ordered Cs0.5Rb0.5SnF3 (space group No. 6), fixed CsRbGe2F6 cell by evGW@r2SCAN -> computed electronic band gap 4.83 eV
ordered ZnS0.5Se0.5 (space group No. 186) by GW (G₀W₀@HSE06) -> computed electronic band gap 3.16 eV
hafnium titanium nitride (Hf2TiN3) (space group No. 71) by HSE -> computed electronic band gap 0.00 eV
bismuthinite (Bi2S3) (space group Pnma), -0.75% biaxial strain in the (100) plane by sX-LDA -> computed electronic band gap 1.67 eV [experiment: unstrained Bi2S3 (Pnma): band gap 1.3 eV (direct)]
La2CuAl (space group Pmm2) by rev-vdW-DF2 -> computed electronic band gap 0.00 eV
ordered K0.25Rb0.75AgSe (space group No. 107), shear strain of +1.8% between the [001] and [110] directions by GGA-PBEsol -> computed electronic band gap 0.39 eV
rubidium copper selenide (RbCuSe) (space group No. 187) by HSE -> computed electronic band gap 1.22 eV
Ta-Cr compound Ta4Cr3 (space group No. 191), uniaxial strain ∥ [0001]: +1.2% by DFT-LDA -> computed electronic band gap 0.00 eV